| formula | symmetry | case | functional | remark | result |
|---|---|---|---|---|---|
| MoS2 | - | freestanding sheet, +2% uniaxial strain along the shortest lattice vector | PBE+SOC | - | theoretical band gap 1.47 eV |
| Cl3CsTl | No. 225 | under uniaxial strain of -2% in the [111] direction | PET-OMAD-S (machine-learned potential) | - | volume 33.5 Å³/atom |
| N2NbTa | No. 187 | biaxially strained by +2% in the (0001) plane | PBE | - | volume 11.0 Å³/atom |
| GaInO4Zn | No. 160 | biaxially strained by +1.5% in the (0001) plane | PBE+D3(BJ) | doubtful | hole mass (harmonic mean over directions) 0.961 m_e |
| C2SiTi | No. 156 | biaxially strained by +2.4% in the (0001) plane | PBE | - | strain normal to the (0001) plane -2.925 % |
| Pd2TiZn | No. 123 | biaxially strained by +2% in the (001) plane | PBEsol | - | strain normal to the (001) plane -1.624 % |
| Mo2N3W | No. 12 | - | rev-vdW-DF2 | - | density of states within about 0.4 eV of the Fermi level 0.448 states/eV per atom |
| TiWO5 | Pmn21 | - | PET-OMAD-S (machine-learned potential) | - | volume 13.1 Å³/atom |
| MoIn4 | Immm | - | WC | - | density of states within about 0.2 eV of the Fermi level 0.621 states/eV per atom; spin polarisation near the Fermi level -2.91 %; largest spin moment on one atom 0.895 μB |
| Al3O9Sc2Y | No. 65 | at 6 GPa | SevenNet-0 (machine-learned potential) | - | volume 9.8 Å³/atom |
| HfI8Ti | No. 3 | under uniaxial strain of -1% in the [010] direction | PBE+D3(BJ) | - | longest distance from I to its first shell of neighbours 2.981 Å; mean transverse strain 0.204 % |
| NbO4Sc | No. 31 | - | MACE-MPA-0 (machine-learned potential) | - | lowest optical phonon at the zone centre (negative if imaginary) 77.44 cm⁻¹ |